DFT results

r2SCAN gives orthorhombic Cu5Si2S (Cmcm) a ΔE_f of -0.13 eV atom⁻¹.
r2SCAN+U predicts that monoclinic BaCoInO4 (P21) has a ΔE_f of -1.96 eV atom⁻¹.
r2SCAN predicts that rhombohedral BaCaS2 (R-3m) has a ΔE_f of -2.39 eV atom⁻¹.
r2SCAN+rVV10 gives trigonal Sb2SiSe5 (P-3m1) a ΔE_f of -0.16 eV atom⁻¹.
r2SCAN gives trigonal Li3GeS2 (P-3m1) a ΔE_f of -1.18 eV atom⁻¹.
r2SCAN gives rhombohedral PbHgO3 (R-3) a ΔE_f of -0.70 eV atom⁻¹.
r2SCAN predicts that tetragonal Ga8Si (I4/mmm) has a ΔE_f of 0.17 eV atom⁻¹.
r2SCAN predicts that tetragonal Ti5SiSb2H2 (I4/mcm) has a ΔE_f of -0.66 eV atom⁻¹.
r2SCAN+rVV10 predicts that tetragonal In2AlAsP2 (I-4m2) has a ΔE_f of -0.45 eV atom⁻¹.
r2SCAN gives orthorhombic La3Ga2P (Cmmm) a ΔE_f of -1.03 eV atom⁻¹.
r2SCAN gives Cu5Si2 (C2/m) a ΔE_f of -0.04 eV atom⁻¹.
r2SCAN predicts that Cr2MnP (I-4) (no spin) has a ΔE_f of -0.12 eV atom⁻¹.
r2SCAN predicts that monoclinic K5SiN3 (C2/m) (NM calculation) has a ΔE_f of -0.16 eV atom⁻¹.
r2SCAN predicts that trigonal LaMnFeCrN4 (P31) (NM calculation) has a ΔE_f of -0.49 eV atom⁻¹.
r2SCAN predicts that monoclinic NbMo3Fe4Si3P (Pm) has a ΔE_f of -0.41 eV atom⁻¹.
r2SCAN predicts that orthorhombic Si3B3P3H16 (I212121) has a ΔE_f of -0.10 eV atom⁻¹.
r2SCAN+rVV10 predicts that hexagonal Zr2Te3F2 (P-6m2) has a ΔE_f of -1.93 eV atom⁻¹.
r2SCAN predicts that tetragonal Li2BeO2 (P42/nmc) has a ΔE_f of -2.15 eV atom⁻¹.
r2SCAN gives Y2MgO4 (Pnma) a ΔE_f of -3.46 eV atom⁻¹.
r2SCAN gives monoclinic SrLa3SbSe4 (C2/c) a ΔE_f of -2.14 eV atom⁻¹.
r2SCAN predicts that monoclinic TiMo4Ga2 (Pm) has a ΔE_f of -0.28 eV atom⁻¹.
r2SCAN predicts that orthorhombic NaRaP (Pnma) has a ΔE_f of -0.87 eV atom⁻¹.
r2SCAN predicts that tetragonal CuHfF2 (P-4) has a ΔE_f of -2.48 eV atom⁻¹.
r2SCAN predicts that monoclinic NbFe2Rh3 (C2/m) has a ΔE_f of -0.28 eV atom⁻¹.
r2SCAN predicts that hexagonal Y8Si (P-62m) has a ΔE_f of -0.17 eV atom⁻¹.
r2SCAN+rVV10 predicts that triclinic TbInSiO5 (P-1) has a ΔE_f of -3.04 eV atom⁻¹.
r2SCAN+rVV10 gives monoclinic CuMg3SbF5 (P21) a ΔE_f of -2.86 eV atom⁻¹.
r2SCAN+rVV10 gives monoclinic GaNbSbO5 (C2/c) a ΔE_f of -2.21 eV atom⁻¹.
r2SCAN gives monoclinic Mn5Al2Si3 (C2/m) a ΔE_f of -0.28 eV atom⁻¹.
r2SCAN+rVV10 predicts that YCuTeS (Pnma) has a ΔE_f of -1.33 eV atom⁻¹.
r2SCAN+rVV10 gives monoclinic Lu4O5 (C2/m) a ΔE_f of -3.55 eV atom⁻¹.
r2SCAN+rVV10 predicts that cubic SrTe (I-43m) has a ΔE_f of -1.79 eV atom⁻¹.